First-principles data

indium gallium oxide (amorphous, 2 In per 1 Ga), O atom (bonded to 3 In and 1 Ga; 3.46 Å from the defect) at an O vacancy with one H 4.1 Å away (charge -1; as H on metal; the missing O was bonded to 1 In and 2 Ga; the metals nearest to the vacant site are In at 1.6 Å, In at 1.6 Å, In at 2.9 Å, In at 3.2 Å and Ga at 3.5 Å)
functional: r²SCAN
remark: not checked against measurements; a learned potential made the glass; metals trap two of the electrons, and in HSE06 such forms are almost never as stable as charge +1; without the cell's charged background, about 0.2 eV higher per unit of positive charge; with the core hole its sign may differ
initial-state oxygen 1s core-electron binding energy minus its mean value in the film without defects: -0.44 eV
initial-state ΔBE(O 1s) vs. the same atom without the defect: -0.06 eV

amorphous In-Ga-Zn oxide (In:Ga:Zn = 2:3:1), O atom (bonded to 1 In, 1 Ga and 2 Zn; 2.93 Å from the defect) at an O vacancy with one H 2.5 Å away (charge -1; as H on metal; the missing O was bonded to 2 Ga and 1 Zn; the metals nearest to the vacant site are Ga at 1.4 Å, Zn at 1.6 Å, Ga at 2.9 Å, Ga at 3.4 Å and Zn at 3.4 Å)
functional: r²SCAN
remark: not checked against measurements; a learned potential made the glass; metals trap two of the electrons, and in HSE06 such forms are almost never as stable as charge +1; without the cell's charged background, about 0.2 eV higher per unit of positive charge; with the core hole its sign may differ
initial-state oxygen 1s core-electron binding energy minus its mean value in the film without defects: 0.44 eV
initial-state ΔBE(O 1s) vs. the same atom without the defect: -0.07 eV

gallium zinc oxide (amorphous, 1 Ga per 1 Zn), O atom (bonded to 1 Ga and 3 Zn; 3.17 Å from the defect) at an O vacancy (charge +2; the missing O was bonded to 2 Ga and 1 Zn; nearest metals Ga at 2.0 Å, Ga at 2.1 Å, Zn at 2.5 Å, Ga at 3.3 Å and Ga at 3.4 Å)
functional: r²SCAN
remark: not checked against measurements; a learned potential made the glass; without the cell's charged background, about 0.2 eV higher per unit of positive charge; with the core hole its sign may differ
initial-state oxygen 1s core-electron binding energy minus its mean value in the film without defects: 0.32 eV
initial-state ΔBE(O 1s) vs. the same atom without the defect: 0.30 eV

non-crystalline In–Ga–Zn oxide with [In]:[Ga]:[Zn] = 3:1:1, O atom (bonded to 2 In and 1 Ga; 2.52 Å from the defect) at an O vacancy holding two H (charge +2; as one H on metal and a hydroxyl; the missing O was bonded to 4 In; nearest metals In at 2.1 Å, In at 2.5 Å, In at 2.6 Å, In at 3.1 Å and In at 3.7 Å)
functional: r²SCAN
remark: not checked against measurements; a learned potential made the glass; without the cell's charged background, about 0.2 eV higher per unit of positive charge; with the core hole its sign may differ
initial-state oxygen 1s core-electron binding energy minus its mean value in the film without defects: 0.03 eV
initial-state ΔBE(O 1s) vs. the same atom without the defect: -0.01 eV

gallium zinc oxide (amorphous, 1 Ga per 2 Zn), O atom (bonded to 1 Ga and 3 Zn; 3.09 Å from the defect) at an O vacancy holding one H (charge +1; as H on metal; the missing O was bonded to 4 Zn; nearest metals Zn at 1.7 Å, Zn at 1.9 Å, Zn at 2.1 Å, Zn at 2.4 Å and Zn at 3.4 Å)
functional: r²SCAN
remark: not checked against measurements; a learned potential made the glass; without the cell's charged background, about 0.2 eV higher per unit of positive charge; with the core hole its sign may differ
initial-state oxygen 1s core-electron binding energy minus its mean value in the film without defects: 0.41 eV
initial-state ΔBE(O 1s) vs. the same atom without the defect: -0.01 eV

non-crystalline In–Ga–Zn oxide with [In]:[Ga]:[Zn] = 10:1:1, O atom (bonded to 3 In; 3.32 Å from the defect) at an O vacancy (charge +2; the missing O was bonded to 2 In and 2 Zn; nearest metals Zn at 2.2 Å, In at 2.3 Å, In at 2.5 Å, Zn at 2.5 Å and In at 3.4 Å)
functional: r²SCAN
remark: not checked against measurements; a learned potential made the glass; without the cell's charged background, about 0.2 eV higher per unit of positive charge; with the core hole its sign may differ
initial-state oxygen 1s core-electron binding energy minus its mean value in the film without defects: -0.24 eV
initial-state ΔBE(O 1s) vs. the same atom without the defect: 0.16 eV

indium zinc oxide (amorphous, 1 In per 3 Zn), O atom (bonded to 3 In and 1 Zn; 3.11 Å from the defect) at an O vacancy (charge +2; the missing O was bonded to 1 In and 3 Zn; nearest metals Zn at 2.1 Å, Zn at 2.1 Å, In at 2.5 Å, Zn at 2.8 Å and In at 3.3 Å)
functional: r²SCAN
remark: not checked against measurements; a learned potential made the glass; without the cell's charged background, about 0.2 eV higher per unit of positive charge; with the core hole its sign may differ
initial-state oxygen 1s core-electron binding energy minus its mean value in the film without defects: 0.50 eV
initial-state ΔBE(O 1s) vs. the same atom without the defect: 0.21 eV

indium zinc oxide (amorphous, 2 In per 1 Zn), O atom (bonded to 3 In and 1 Zn; 2.87 Å from the defect) at an O vacancy (charge +2; the missing O was bonded to 2 In and 2 Zn; nearest metals Zn at 2.1 Å, In at 2.4 Å, Zn at 2.5 Å, In at 2.7 Å and In at 3.2 Å)
functional: r²SCAN
remark: not checked against measurements; a learned potential made the glass; without the cell's charged background, about 0.2 eV higher per unit of positive charge; with the core hole its sign may differ
initial-state oxygen 1s core-electron binding energy minus its mean value in the film without defects: 0.49 eV
initial-state ΔBE(O 1s) vs. the same atom without the defect: 0.56 eV

non-crystalline In–Ga–Zn oxide with [In]:[Ga]:[Zn] = 2:1:3, O atom (bonded to 1 In and 3 Zn; 3.56 Å from the defect) at an O vacancy (charge 0; the missing O was bonded to 1 In, 1 Ga and 2 Zn; nearest metals Zn at 1.6 Å, Zn at 1.6 Å, In at 2.0 Å, Ga at 2.3 Å and Zn at 3.3 Å)
functional: r²SCAN
remark: not checked against measurements; a learned potential made the glass; with the core hole its sign may differ
initial-state oxygen 1s core-electron binding energy minus its mean value in the film without defects: -0.05 eV
initial-state ΔBE(O 1s) vs. the same atom without the defect: 0.08 eV

amorphous In-Ga oxide (In:Ga = 1:2), O atom (neighbours Ga at 1.92 Å (which has 4 O), Ga at 1.95 Å (4 O), Ga at 2.03 Å (5 O), In at 2.59 Å (6 O); 3.77 Å from the defect) at interstitial H (charge -1; as H on metal; nearest metals Ga at 1.5 Å, In at 2.7 Å, Ga at 2.8 Å, Ga at 3.5 Å and Ga at 3.6 Å)
functional: r²SCAN
remark: not checked against measurements; a learned potential made the glass; usually not the lowest form at this charge; includes a lasting rearrangement of the glass; without the cell's charged background, about 0.2 eV higher per unit of positive charge; with the core hole its sign may differ
initial-state oxygen 1s core-electron binding energy minus its mean value in the film without defects: 1.05 eV
initial-state ΔBE(O 1s) vs. the same atom without the defect: 0.32 eV

non-crystalline In–Ga–Zn oxide with [In]:[Ga]:[Zn] = 2:1:1, O atom (bonded to 1 In, 1 Ga and 1 Zn; 3.99 Å from the defect) at an O vacancy with one H 2.3 Å away (charge -1; as H on metal; the missing O was bonded to 1 In and 2 Ga; the metals nearest to the vacant site are Ga at 1.7 Å, In at 1.7 Å, Ga at 2.2 Å, Zn at 3.2 Å and In at 3.2 Å)
functional: r²SCAN
remark: not checked against measurements; a learned potential made the glass; it may ionize in a larger cell; metals trap two of the electrons, and in HSE06 such forms are almost never as stable as charge +1; without the cell's charged background, about 0.2 eV higher per unit of positive charge; with the core hole its sign may differ
initial-state oxygen 1s core-electron binding energy minus its mean value in the film without defects: -0.10 eV
initial-state ΔBE(O 1s) vs. the same atom without the defect: -0.06 eV

non-crystalline In–Ga–Zn oxide with [In]:[Ga]:[Zn] = 3:2:1, O atom (bonded to 1 In and 2 Ga; to 2 In and 2 Ga without the defect; 2.45 Å from the defect) at an O vacancy holding two H (charge +2; as one H on metal and a hydroxyl; the missing O was bonded to 3 In and 1 Ga; nearest metals In at 2.1 Å, In at 2.2 Å, Ga at 2.4 Å, In at 2.4 Å and Ga at 3.7 Å)
functional: r²SCAN
remark: not checked against measurements; a learned potential made the glass; without the cell's charged background, about 0.2 eV higher per unit of positive charge; with the core hole its sign may differ
initial-state oxygen 1s core-electron binding energy minus its mean value in the film without defects: 0.74 eV
initial-state ΔBE(O 1s) vs. the same atom without the defect: 0.41 eV

non-crystalline In–Ga–Zn oxide with [In]:[Ga]:[Zn] = 1:4:1, O atom (bonded to 1 Ga and 2 Zn; 3.67 Å from the defect) at interstitial H (charge +1; as a hydroxyl; nearest metals Zn at 2.5 Å, Ga at 2.5 Å, Ga at 2.6 Å, Zn at 2.6 Å and Ga at 2.7 Å)
functional: r²SCAN
remark: not checked against measurements; a learned potential made the glass; without the cell's charged background, about 0.2 eV higher per unit of positive charge; with the core hole its sign may differ
initial-state oxygen 1s core-electron binding energy minus its mean value in the film without defects: -0.57 eV
initial-state ΔBE(O 1s) vs. the same atom without the defect: 0.10 eV

amorphous InGaZnO4 cooled from the melt at 270 K/ps, O atom (bonded to 3 Ga; 2.89 Å from the defect) at an O vacancy with one H 3.6 Å away (charge -1; as H on metal; the missing O was bonded to 2 In and 1 Ga; the metals nearest to the vacant site are Zn at 1.5 Å, In at 1.9 Å, Zn at 2.1 Å, Zn at 2.6 Å and Ga at 3.0 Å)
functional: r²SCAN
remark: not checked against measurements; a learned potential made the glass; metals trap two of the electrons, and in HSE06 such forms are almost never as stable as charge +1; includes a lasting rearrangement of the glass; without the cell's charged background, about 0.2 eV higher per unit of positive charge; with the core hole its sign may differ
initial-state oxygen 1s core-electron binding energy minus its mean value in the film without defects: 0.25 eV
initial-state ΔBE(O 1s) vs. the same atom without the defect: 0.15 eV

amorphous In-Ga-Zn oxide (In:Ga:Zn = 1:1:2), O atom (neighbours Zn at 1.96 Å (which has 4 O), Zn at 1.99 Å (3 O), Zn at 2.05 Å (4 O), In at 2.08 Å (6 O); 2.52 Å from the defect) at an O vacancy with one H 2.1 Å away (charge -1; as H on metal; the missing O was bonded to 2 Ga and 1 Zn; the metals nearest to the vacant site are Ga at 1.4 Å, Ga at 1.4 Å, Zn at 2.1 Å, In at 3.1 Å and Zn at 3.1 Å)
functional: r²SCAN
remark: not checked against measurements; a learned potential made the glass; metals trap two of the electrons, and in HSE06 such forms are almost never as stable as charge +1; without the cell's charged background, about 0.2 eV higher per unit of positive charge; with the core hole its sign may differ
initial-state oxygen 1s core-electron binding energy minus its mean value in the film without defects: -0.82 eV
initial-state ΔBE(O 1s) vs. the same atom without the defect: -0.91 eV

amorphous Ga-Zn oxide (Ga:Zn = 2:1), O atom (bonded to 2 Ga and 1 Zn; 3.46 Å from the defect) at interstitial H (charge -1; as H on metal; nearest metals Ga at 1.6 Å, Zn at 1.8 Å, Ga at 2.9 Å, Ga at 3.2 Å and Zn at 3.2 Å)
functional: r²SCAN
remark: not checked against measurements; a learned potential made the glass; usually not the lowest form at this charge; without the cell's charged background, about 0.2 eV higher per unit of positive charge; with the core hole its sign may differ
initial-state oxygen 1s core-electron binding energy minus its mean value in the film without defects: -0.53 eV
initial-state ΔBE(O 1s) vs. the same atom without the defect: 0.00 eV

indium gallium oxide (amorphous, 1 In per 5 Ga), O atom (bonded to 1 In and 2 Ga; 3.39 Å from the defect) (the lower in shift of 2 such) at interstitial H (charge -1; as a hydroxyl; nearest metals Ga at 2.6 Å, Ga at 2.6 Å, Ga at 2.7 Å, Ga at 2.8 Å and Ga at 3.0 Å)
functional: r²SCAN
remark: not checked against measurements; a learned potential made the glass; metals trap two of the electrons, and in HSE06 such forms are almost never as stable as charge +1; includes a lasting rearrangement of the glass; without the cell's charged background, about 0.2 eV higher per unit of positive charge; with the core hole its sign may differ
initial-state oxygen 1s core-electron binding energy minus its mean value in the film without defects: -0.31 eV
initial-state ΔBE(O 1s) vs. the same atom without the defect: 0.26 eV

glassy In2O3, O atom (bonded to 4 In; 2.73 Å from the defect) at an O vacancy with one H 2.5 Å away (charge -1; as H on metal; the missing O was bonded to 3 In; the metals nearest to the vacant site are In at 1.7 Å, In at 2.0 Å, In at 2.5 Å, In at 3.3 Å and In at 4.0 Å)
functional: r²SCAN
remark: not checked against measurements; a learned potential made the glass; it may ionize in a larger cell; metals trap two of the electrons, and in HSE06 such forms are almost never as stable as charge +1; without the cell's charged background, about 0.2 eV higher per unit of positive charge; with the core hole its sign may differ
initial-state oxygen 1s core-electron binding energy minus its mean value in the film without defects: 0.08 eV
initial-state ΔBE(O 1s) vs. the same atom without the defect: -0.04 eV

indium zinc oxide (amorphous, 5 In per 1 Zn), O atom (bonded to 2 In and 1 Zn; 3.99 Å from the defect) at an O vacancy (charge 0; the missing O was bonded to 3 In; nearest metals In at 1.6 Å, In at 1.7 Å, In at 2.0 Å and In at 3.8 Å)
functional: r²SCAN
remark: not checked against measurements; a learned potential made the glass; with the core hole its sign may differ
initial-state oxygen 1s core-electron binding energy minus its mean value in the film without defects: -0.16 eV
initial-state ΔBE(O 1s) vs. the same atom without the defect: 0.13 eV

non-crystalline In–Ga–Zn oxide with [In]:[Ga]:[Zn] = 1:3:6, O atom (bonded to 1 Ga and 2 Zn; 3.12 Å from the defect) (the lower in shift of 2 such) at interstitial H (charge -1; as H on metal; nearest metals Zn at 1.7 Å, Zn at 1.7 Å, Zn at 3.1 Å, Zn at 3.1 Å and Zn at 3.3 Å)
functional: r²SCAN
remark: not checked against measurements; a learned potential made the glass; usually not the lowest form at this charge; without the cell's charged background, about 0.2 eV higher per unit of positive charge; with the core hole its sign may differ
initial-state oxygen 1s core-electron binding energy minus its mean value in the film without defects: -0.20 eV
initial-state ΔBE(O 1s) vs. the same atom without the defect: -0.10 eV

non-crystalline In–Ga–Zn oxide with [In]:[Ga]:[Zn] = 1:2:1, O atom (bonded to 1 In, 1 Ga and 1 Zn; 3.07 Å from the defect) at an O vacancy (charge 0; the missing O was bonded to 2 Ga and 1 Zn; nearest metals Zn at 1.6 Å, Ga at 1.7 Å, Ga at 2.3 Å, Ga at 2.8 Å and Zn at 3.7 Å)
functional: r²SCAN
remark: not checked against measurements; a learned potential made the glass; with the core hole its sign may differ
initial-state oxygen 1s core-electron binding energy minus its mean value in the film without defects: 0.09 eV
initial-state ΔBE(O 1s) vs. the same atom without the defect: -0.35 eV

amorphous In-Zn oxide (In:Zn = 1:5), O atom (bonded to 1 In and 3 Zn; 2.85 Å from the defect) at interstitial H (charge -1; as H on metal; nearest metals Zn at 1.7 Å, Zn at 1.7 Å, Zn at 1.7 Å, Zn at 3.3 Å and Zn at 3.4 Å)
functional: r²SCAN
remark: not checked against measurements; a learned potential made the glass; usually not the lowest form at this charge; without the cell's charged background, about 0.2 eV higher per unit of positive charge; with the core hole its sign may differ
initial-state oxygen 1s core-electron binding energy minus its mean value in the film without defects: -0.36 eV
initial-state ΔBE(O 1s) vs. the same atom without the defect: -0.05 eV

non-crystalline In–Ga–Zn oxide with [In]:[Ga]:[Zn] = 3:1:2, O atom (bonded to 3 In and 1 Zn; 3.51 Å from the defect) at an O vacancy (charge +2; the missing O was bonded to 2 In and 1 Zn; nearest metals Zn at 2.2 Å, In at 2.6 Å, In at 2.6 Å, Zn at 2.9 Å and In at 3.1 Å)
functional: r²SCAN
remark: not checked against measurements; a learned potential made the glass; without the cell's charged background, about 0.2 eV higher per unit of positive charge; with the core hole its sign may differ
initial-state oxygen 1s core-electron binding energy minus its mean value in the film without defects: 0.25 eV
initial-state ΔBE(O 1s) vs. the same atom without the defect: 0.20 eV

glassy Ga2O3, O atom (bonded to 3 Ga; to 2 Ga without the defect; 2.38 Å from the defect) at interstitial H (charge -1; as H on metal; nearest metals Ga at 1.5 Å, Ga at 2.2 Å, Ga at 2.7 Å, Ga at 2.8 Å and Ga at 2.9 Å)
functional: r²SCAN
remark: not checked against measurements; a learned potential made the glass; usually not the lowest form at this charge; without the cell's charged background, about 0.2 eV higher per unit of positive charge; with the core hole its sign may differ
initial-state oxygen 1s core-electron binding energy minus its mean value in the film without defects: -0.70 eV
initial-state ΔBE(O 1s) vs. the same atom without the defect: -0.30 eV

indium gallium oxide (amorphous, 3 In per 1 Ga), O atom (bonded to 2 In and 1 Ga; 2.50 Å from the defect) at an O vacancy (charge +2; the missing O was bonded to 4 In; nearest metals In at 2.5 Å, In at 2.6 Å, In at 2.7 Å, In at 2.8 Å and Ga at 2.9 Å)
functional: r²SCAN
remark: not checked against measurements; a learned potential made the glass; without the cell's charged background, about 0.2 eV higher per unit of positive charge; with the core hole its sign may differ
initial-state oxygen 1s core-electron binding energy minus its mean value in the film without defects: 0.09 eV
initial-state ΔBE(O 1s) vs. the same atom without the defect: 0.34 eV